Within HSE, neutral antisite gallium on the lithium sublattice (site 1 of 2) in tetragonal GaInLi2Se4 (space group I-4, No. 82) (40-atom simulation cell, with respect to the elemental phases) (remark: doubtful: it includes the strain energy of another functional's geometry) is found to have a defect formation energy of 3.15 eV.
A neutral silicon vacancy (site 2 of 3) in monoclinic GeSi5C5Sn (space group P2, No. 3) (24-atom simulation cell, with respect to the elemental phases) was studied in SevenNet-0 (machine-learned potential), where its defect formation energy equals 0.69 eV.
Within PET-MAD-S 1.6 (machine-learned potential), a neutral S vacancy (site 2 of 4) in Rb2AgPS4 (space group P-1) (32-atom cell, from the pure elements) is found to have a defect formation energy of 1.83 eV.
Neutral nitrogen in an interstitial position in monoclinic Pt4Ta (space group C2/m, No. 12) (30-atom supercell, Pt-rich conditions) was studied in BEEF-vdW (remark: doubtful: it includes the strain energy of another functional's geometry), where its defect formation energy equals 1.51 eV.
Within r²SCAN, neutral hydrogen in an interstitial position in tetragonal Bi2Ba5O2 (space group P4/mmm, No. 123) (36-atom simulation cell, with respect to the elemental phases) (remark: doubtful) is found to have a defect formation energy of 0.43 eV.
Within r²SCAN, a neutral silicon vacancy (next to 5 Si, 3 Ti and 2 W) in orthorhombic WTi3Si8 (space group C222, No. 21) (24-atom simulation cell, with respect to the elemental phases) is found to have a defect formation energy of 1.94 eV.
Within r²SCAN+SOC, a neutral Cu vacancy (next to 10 Cu) in YCu11Zn (space group P-1) (26-atom cell, from the pure elements) (remark: doubtful: it includes the strain energy of another functional's geometry) is found to have a defect formation energy of 1.15 eV.
A neutral gallium vacancy (site 2 of 2) in rhombohedral Ga6InP7 (space group R3, No. 146) (28-atom simulation cell, with respect to the elemental phases) was studied in r²SCAN+D3(BJ)-ATM, where its defect formation energy equals 4.85 eV.
A neutral indium vacancy in orthorhombic InZnCa (space group Pnma, No. 62) (24-atom simulation cell, with respect to the elemental phases) was studied in r²SCAN, where its defect formation energy equals 1.77 eV.
A neutral oxygen vacancy (next to 3 Al) in hexagonal ordered In1.5Al0.5O3 (space group P-6m2, No. 187) (30-atom simulation cell, with respect to the elemental phases) was studied in r²SCAN, where its defect formation energy equals 6.07 eV.
A neutral carbon vacancy (site 2 of 2) in rhombohedral Al2V5C3 (space group R-3m, No. 166) (40-atom simulation cell, with respect to the elemental phases) was studied in PET-OMAD-S (machine-learned potential), where its defect formation energy equals 1.46 eV.
A neutral sulfur vacancy (site 3 of 6) in trigonal Zn3CdS3Se (space group P3m1, No. 156) (48-atom simulation cell, with respect to the elemental phases) was studied in GGA-PBEsol, where its defect formation energy equals 3.40 eV.
A neutral tantalum vacancy (13-fold site) in a sheet of Ta2Se (54-atom supercell, Se-rich conditions) was studied in PET-OMat-S (machine-learned potential), where its defect formation energy equals 0.21 eV.
A neutral silver vacancy (next to 10 Ag and 2 Pd) in tetragonal Ag8Pd (space group I4/mmm, No. 139) (27-atom supercell, Pd-rich conditions) was studied in r²SCAN, where its defect formation energy equals 0.98 eV.
Within r²SCAN, a neutral germanium vacancy in orthorhombic HgAg2GeS2Te2 (space group Fmm2, No. 42) (32-atom simulation cell, with respect to the elemental phases) is found to have a defect formation energy of 2.38 eV.
Neutral hydrogen in an interstitial position in orthorhombic BiSF (space group Pnma, No. 62) (24-atom simulation cell, with respect to the elemental phases) was studied in r²SCAN+D3(BJ)-ATM, where its defect formation energy equals 1.56 eV.
A neutral manganese vacancy (next to 6 Mn and 8 Nb) in tetragonal AlMn5Nb4 (space group P4/mmm, No. 123) (40-atom simulation cell, with respect to the elemental phases) was studied in r²SCAN (remark: doubtful), where its defect formation energy equals 1.58 eV.
A neutral cadmium vacancy in rhombohedral RhCdF6 (space group R-3, No. 148) (32-atom simulation cell, with respect to the elemental phases) was studied in GGA-PBEsol, where its defect formation energy equals 4.55 eV.
A neutral copper vacancy in tetragonal CuLaBaO4 (space group I4mm, No. 107) (35-atom simulation cell, with respect to the elemental phases) was studied in SOGGA (remark: doubtful: it includes the strain energy of another functional's geometry), where its defect formation energy equals 3.03 eV.
The neutral barium self-interstitial in trigonal Ta3Ba2NaO9 (space group P-3m1, No. 164) (30-atom simulation cell, with respect to the elemental phases) was studied in r²SCAN, where its defect formation energy equals 10.57 eV.
Within rMS-RPBEl, a neutral sulfur vacancy (next to 2 Sn and 1 Th) in monoclinic SnThRb2S4 (space group P2/m, No. 10) (32-atom simulation cell, with respect to the elemental phases) (remark: doubtful: it includes the strain energy of another functional's geometry) is found to have a defect formation energy of 3.34 eV.
A neutral calcium vacancy (site 1 of 2) in tetragonal Ca8As5Se (space group I-4, No. 82) (28-atom simulation cell, with respect to the elemental phases) was studied in r²SCAN, where its defect formation energy equals 3.57 eV.
Within GGA-PBEsol, a neutral nitrogen vacancy (site 2 of 4) in monoclinic CaP2N4 (space group Cc, No. 9) (28-atom simulation cell, with respect to the elemental phases) is found to have a defect formation energy of 3.18 eV.
Within MACE-MPA-0 (machine-learned potential), a neutral aluminum vacancy (site 1 of 4) in trigonal Al9CuMoW (space group P312, No. 149) (36-atom simulation cell, with respect to the elemental phases) is found to have a defect formation energy of 1.41 eV.
A neutral selenium vacancy (site 2 of 3) in trigonal ordered ZnS0.25Se0.75 (space group P3m1, No. 156) (32-atom simulation cell, with respect to the elemental phases) was studied in MS0 (remark: doubtful: it includes the strain energy of another functional's geometry), where its defect formation energy equals 3.85 eV.
A neutral O interstitial in rutile HfO2 (space group P42/mnm) (24-atom cell, Hf-rich) was studied in r²SCAN, where its defect formation energy equals 7.38 eV.
A neutral tantalum vacancy (site 1 of 3) in tetragonal Mo4Ta3Ti (space group P4/mmm, No. 123) (32-atom simulation cell, with respect to the elemental phases) was studied in r²SCAN+SOC (remark: doubtful: it includes the strain energy of another functional's geometry), where its defect formation energy equals 4.30 eV.
Within HSE, a neutral strontium vacancy in tetragonal Zn4MgSr2Si3 (space group P-4m2, No. 115) (30-atom simulation cell, with respect to the elemental phases) (remark: doubtful: it includes the strain energy of another functional's geometry) is found to have a defect formation energy of 3.11 eV.
A neutral Au vacancy in PdAu (space group C2/m) (36-atom cell, Pd-rich) was studied in MACE-MPA-0 (machine-learned potential), where its defect formation energy equals 1.07 eV.
Within r²SCAN+rVV10, a neutral S vacancy in Sc2TeS (space group P63/mmc) (32-atom cell, from the pure elements) is found to have a defect formation energy of 5.42 eV.
Neutral antisite antimony on the indium sublattice in rhombohedral Ga3InN2Sb2 (space group R3m, No. 160) (32-atom simulation cell, with respect to the elemental phases) was studied in r²SCAN, where its defect formation energy equals 1.46 eV.
Neutral antisite indium on the gallium sublattice (site 2 of 5) in tetragonal ordered BaIn0.5Ga3.5 (space group P-4m2, No. 115) (30-atom simulation cell, with respect to the elemental phases) was studied in HSE (remark: doubtful: it includes the strain energy of another functional's geometry), where its defect formation energy equals 0.15 eV.